Calculated properties

Task: estimate the r2SCAN+rVV10 result for the etch step (*Ge)(*GeH)GeF2 + HCl(g) → (*GeH)GeClF2 + *GeH (HCl breaking the Ge-Ge back bond; once the site has reacted with 1 HF) on Ge(110) surface with each topmost Ge atom bonded to one H atom (1.36 nm² surface cell).
Answer: newly formed Ge–Cl bond distance in the product state 2.16 Å and newly formed Ge–H bond distance in the product state 1.54 Å